DFT results

With r2SCAN meta-GGA, we obtain for a pair of substitutional Cl and S atoms on the Cu sublattice of Cu (Fm-3m, cubic) (108-site supercell, 3.03 Å apart, on lattice sites 2.53 Å apart, sharing no host neighbours) (remark: this method missed its lab check on indium's pairs in Cu and Ag; the interaction reaches far, so further shells and periodic images may matter) a binding energy (positive if they attract) of 0.494 eV.